- Rb2MgZnAu2Te4 (C222): PBEsol+D3 (remark: doubtful: it includes the strain energy of another functional's geometry) mixing energy relative to RbMgAuTe2 and RbZnAuTe2 in the Cmme structure -0.459 meV atom⁻¹